formula & symmetry & theory & result \\
\hline
monoclinic C$_{2}$H$_{2}$N$_{10}$Rb$_{2}$ & P2$_{1}$/c & r2SCAN+rVV10 & mean Bader charge (Rb) 0.88 e; mean Bader charge (C) 1.49 e; mean Bader charge (N) -0.56 e; mean Bader charge (H) 0.44 e \\
monoclinic Y$_{4}$Ni$_{2}$InSn$_{4}$ intermetallic & C2/m & r²SCAN & mean Bader charge (Y) 1.58 e; mean Bader charge (Ni) -0.73 e; mean Bader charge (In) -0.69 e; mean Bader charge (Sn) -1.04 e \\
orthorhombic LaAl$_{4}$ intermetallic & Imma & r²SCAN & mean Bader charge (La) 1.13 e; mean Bader charge (Al) -0.28 e \\
trigonal Gd$_{6}$Al$_{2}$GeS$_{14}$ & P3 & r²SCAN & mean Bader charge (Gd) 1.97 e; mean Bader charge (Al) 2.35 e; mean Bader charge (Ge) 1.44 e; mean Bader charge (S) -1.28 e \\